Simulation summary

Q: What does DFT-PBE give for the (010) surface of W3MoSi8 [Immm] (11.8 Å film)?
A: The γ_surf is 2.45 J/m².

Task: estimate the DFT-PBEsol result for a (0001)-oriented surface of A-type scandium oxide (t_film = 16.6 Å).
Answer: γ_surf 0.61 J/m²

Q: What does PET-MAD-S 1.6 (machine-learned potential) give for a (001)-oriented surface of SnSTe [F-43m] (t_film = 16.9 Å)?
A: The γ_surf is 0.23 J/m².

Task: estimate the PET-OMAD-S (machine-learned potential) result for a (100)-oriented surface of CaNi2P2 [I4/mmm] (t_film = 7.7 Å).
Answer: γ_surf 1.28 J/m²

Task: estimate the DFT-PBE result for a (0001)-oriented surface of hexagonal close-packed zirconium (t_film = 10.2 Å).
Answer: γ_surf 1.61 J/m²
Measurements on Zr (α (hcp), P63/mmc) find a mean surface energy of 1.9 J/m².

Task: estimate the MACE-MPA-0 (machine-learned potential) result for a (10-10)-oriented surface of AgZn2 [P6_3/mmc] (t_film = 4.4 Å).
Answer: γ_surf 0.72 J/m²

Q: What does DFT-PBE give for the (100) surface of ScZr3Si4 [Imm2] (7.6 Å film)?
A: The γ_surf is 2.15 J/m².

Q: What does MACE-MPA-0+D3(BJ) (machine-learned potential) give for a (110)-oriented surface of NaCl-type magnesium selenide (t_film = 7.8 Å)?
A: The γ_surf is 0.88 J/m².

Task: estimate the DFT-PBEsol result for a (100)-oriented surface of silicon carbide [C2/m] (t_film = 5.0 Å).
Answer: γ_surf 1.91 J/m²
Experimentally, SiC (phase not stated) has a mean surface energy of 2.8 J/m² (ceramic).

Task: estimate the RPBE result for a (100)-oriented surface of MnVO4 [Cmmm] (t_film = 12.6 Å).
Answer: γ_surf 0.47 J/m²

Task: estimate the PET-MAD-S 1.6 (machine-learned potential) result for the (010) surface of InGaAlP3 [Imm2] (6.0 Å film).
Answer: γ_surf 0.91 J/m²

Task: estimate the PET-OMat-S (machine-learned potential) result for a (010)-oriented surface of InAlSb2 [Cm] (t_film = 11.5 Å).
Answer: γ_surf 0.21 J/m²

Task: estimate the DFT-PBE result for a (101)-oriented surface of Na2Zn [I4/mcm] (t_film = 11.2 Å).
Answer: γ_surf 0.28 J/m²

Task: estimate the DFT-PBE result for the (11-20) surface of MgZnO2 [P3m1] (6.6 Å film).
Answer: γ_surf 1.11 J/m²

Task: estimate the PET-OMat-S (machine-learned potential) result for a (010)-oriented surface of HfPt2Se5Te [Cm] (t_film = 3.8 Å).
Answer: γ_surf 0.40 J/m²

Q: What does DFT-PBEsol give for a (010)-oriented surface of ReSb4 [P-1] (t_film = 12.9 Å)?
A: The γ_surf is 0.60 J/m².

Task: estimate the DFT-PBE result for a (0001)-oriented surface of corundum-type indium oxide (t_film = 12.3 Å).
Answer: γ_surf 1.04 J/m²

Task: estimate the PET-OMat-S (machine-learned potential) result for a (111)-oriented surface of niobium [Im-3m] (t_film = 7.5 Å).
Answer: γ_surf 2.25 J/m²
As measured, Nb (Im-3m) has a mean surface energy of 2.1 J/m² (high temperature, near melting point).

Q: What does DFT-PBE give for a (110)-oriented surface of AuIn [P4/mmm] (t_film = 13.4 Å)?
A: The γ_surf is 0.31 J/m².

Task: estimate the r²SCAN+SOC result for the (001) surface of HfTiN2 [Pmmn] (18.7 Å film) (remark: doubtful: it includes the strain energy of another functional's geometry).
Answer: γ_surf 2.95 J/m²

Q: What does DFT-PBEsol give for a (001)-oriented surface of ε-iron monosilicide (t_film = 8.8 Å)?
A: The γ_surf is 2.53 J/m².

Task: estimate the PET-OMat-S (machine-learned potential) result for a (001)-oriented surface of fcc copper (t_film = 14.3 Å).
Answer: γ_surf 1.60 J/m²
In the lab, Cu (fcc, Fm-3m) shows a mean surface energy of 1.7 J/m².

Task: estimate the DFT-PBEsol result for a (10-10)-oriented surface of NiFe [R-3m] (t_film = 5.0 Å).
Answer: γ_surf 2.67 J/m²

Task: estimate the WC result for the (110) surface of TiFe [Pm-3m] (16.5 Å film) (remark: doubtful: it includes the strain energy of another functional's geometry).
Answer: γ_surf 2.80 J/m²